According to r²SCAN+D4, AsSb3P2 (Cm) (remark: doubtful: it includes the strain energy of another functional's geometry) has an AsP₅–AsSb₅ mixing energy (Cm endmembers as reference) of 36.05 meV per atom.